Simulation summary

According to HISS+SOC, the (11-20) trigonal Cs₂Y₂S₃Te surface in P3m1, #156 (thickness t = 4.1 Å) has a computed band gap of 3.44 eV. According to hybrid DFT (HSE06), hexagonal ScZrSnC in P6₃mc, #186 has a near-Fermi-level density of states (DOS, window half-width ≈ 0.2 eV) of 0.218 states/eV per atom. At the r2SCAN+D3(BJ) level, a two-dimensional (2D) nanosheet of monoclinic PtSnV₂Se₈ in C2/m, #12 (2 ML) (remark: doubtful: the cells may differ in a second way, such as a distortion that only some of them made, so their differences needn't come from the stated change) shows an electron work function of 5.71 eV. At the MACE-MPA-0 (machine-learned potential) level, monoclinic Nb₈V₂Mo in C2/m, #12 (remark: without LO-TO splitting) shows a highest optical phonon frequency at Γ of 215 cm⁻¹. At the DFT (PBEsol) level, the (100) surface of Hf5TiN5 in C2/m (9.4 Å film) shows a surface energy σ of 3.15 J/m^2. According to DFT (r2SCAN), the (010) triclinic CrAu₈Ag₂ surface in P-1, #2 (thickness t = 9.8 Å) (remark: not the ground state) has a mean NN distance of 2.795 angstrom, an extent of the slab's atomic coordinates along the surface normal of 8.964 angstrom and a minimum interatomic distance of 2.723 angstrom. At the r2SCAN+SOC level, the (100) surface of Nb2Rh in I4/mcm (12.4 Å film) shows a near-Fermi-level density of states (DOS, window half-width ≈ 0.2 eV) of 1.056 states/eV per atom. At the hybrid DFT (HSE06) level, the (001) surface of Ni8SnAs2 in P-1 (6.0 Å film) shows a near-Fermi-level density of states (DOS, window half-width ≈ 0.2 eV) of 0.539 states/eV per atom. According to hybrid DFT (HSE06), the (001) triclinic NaSO₄ surface in P-1, #2 (thickness t = 17.3 Å) has a mean NN distance of 1.594 angstrom, an extent of the slab's atomic coordinates along the surface normal of 16.05 angstrom and a minimum interatomic distance of 1.437 angstrom. According to r2SCAN+rVV10, a neutral missing Pb atom in hexagonal Y₅NiPb₃ in P6₃/mcm, #193 (periodic cell with 36 atoms) has a near-Fermi-level density of states (DOS, window half-width ≈ 0.4 eV) of 0.707 states/eV per atom. At the DFT (r2SCAN) level, In3Ga3PSb5 in Pm shows a unit cell dimension a of 7.635 angstrom, a lattice parameter b of 4.409 angstrom, a length of lattice vector c of 10.82 angstrom and a conventional unit-cell parameter β of 90.08 °. At the hybrid DFT (HSE06) level, the (101) tetragonal Sc₂HfIn₃ surface in P4/mmm, #123 (thickness t = 9.2 Å) shows an electron work function of 3.65 eV. At the PBEsol+DMFT level, the (100) tetragonal ScFe₄As₂ surface in P4₂/mnm, #136 (thickness t = 10.4 Å) shows a computed band gap of 0.00 eV. According to AM05, BaSrLa2N2Se2 in Pc has a computed band gap of 1.34 eV. At the DFT (PBEsol) level, Tl substituting for Sn in a sheet of SnPS₃ (doped with 25% thallium) shows a computed width of the largest electronic gap close to E_F of 1.424 eV and a computed energy gap between occupied and unoccupied states of 0.000 eV. According to MACE-MPA-0 (machine-learned potential), Nb substituting for Pd in β-PdCu (1 out of 16) has a substitutional energy of 0.11 eV. At the DFT (PBEsol) level, hexagonal LaPdGa in P-6m2, #187 shows a C33 of 70.95 GPa, a C44 of 22.88 GPa and a Poisson's ratio ν_H in the Hill approximation of 0.409. At the rev-vdW-DF2 level, a neutral Ir antisite on the Cu site in tetragonal Ti₂MnIr₂CuGa₂ in P-4m2, #115 (periodic cell with 32 atoms) shows a near-Fermi-level density of states (DOS, window half-width ≈ 0.4 eV) of 0.381 states/eV per atom. According to hybrid DFT (HSE06), Sr substituting for La in monoclinic LaSbO₄ in C2/c, #15 (1 out of 8) has a substitutional energy of 4.79 eV. At the PBEsol+SOC level, Mn substituting for Li (12-fold site) in rhombohedral Li₈PtO₆ in R-3, #148 (doped with 6.25% manganese) shows a total magnetic moment per cell of 3.997 Bohr magnetons, a largest atomic spin magnetic moment of 3.455 Bohr magnetons and a maximum magnitude of the site-projected orbital moment of 0.015 Bohr magnetons. According to DFT (LDA), a neutral Cd vacancy (site 2 of 2) in CdZnS2 in Pmm2 (24-atom cell) (remark: doubtful: the moment doesn't fit the electron count, so bands are partly filled on this k-mesh) has a total magnetic moment per cell of 1.1 Bohr magnetons and a largest atomic spin magnetic moment of 0.350 Bohr magnetons. According to r2SCAN+SOC, the (010) monoclinic YWN₃ surface in C2/m, #12 (thickness t = 7.1 Å) has a surface energy σ of 1.44 J/m^2. At the r2SCAN+SOC level, the (10-10) hexagonal ScZnIn surface in P-62m, #189 (thickness t = 6.6 Å) (remark: doubtful: it includes the strain energy of another functional's geometry) shows a surface energy σ of 1.26 J/m^2. According to vdW-DF3-opt1, the (110) tetragonal ScZrRuAg surface in P4mm, #99 (thickness t = 4.5 Å) has an electron work function of 3.83 eV. At the DFT (r2SCAN) level, rhombohedral Cs₂K₂CdP₂ in R-3m, #166 shows a volume of 41.1 Å3/atom. At the optB88-vdW level, trigonal HfTi₃As₂P₂ in P3m1, #156 shows a near-Fermi-level density of states (DOS, window half-width ≈ 0.2 eV) of 0.361 states/eV per atom. At the DFT (PBEsol) level, Co substituting for Mn in tetragonal MnAu₅Al in P4/mmm, #123 (1 out of 4) shows a substitutional energy of 1.01 eV. According to DFT (PBEsol), the (001) cubic SnF₃ surface in Fm-3m, #225 (thickness t = 13.0 Å) has a computed E_g (direct) of 2.995 eV. In the lab, BaAu5 (P6/mmm) shows a band gap of 0 eV (a metal, no gap). According to HISS, hexagonal BaAu₅ in P6/mmm, #191 has a computed band gap of 0.00 eV. At the mTASK level, orthorhombic K₂TlBr₃ in Immm, #71 shows a computed E_g (direct) of 5.984 eV. At the r2SCAN+rVV10 level, a neutral native K interstitial in trigonal KAgZrF₆ in P312, #149 (periodic cell with 27 atoms) shows a total magnetic moment per cell of 1 Bohr magnetons and a largest atomic spin magnetic moment of 0.210 Bohr magnetons. At the hybrid DFT (HSE06) level, the (11-20) hexagonal SrAuP surface in P6₃/mmc, #194 (thickness t = 4.3 Å) shows a computed E_g (direct) of 1.412 eV.